Computed values

We ran r2SCAN on LiNaB$_2$C$_2$ in P$\bar{3}$m1, #164 and found that its volume is 8 Å^3/atom.

We ran r2SCANh on In$_2$TiO$_5$ (indium titanate) in Pnma, #62 and found that its volume is 12 Å^3/atom.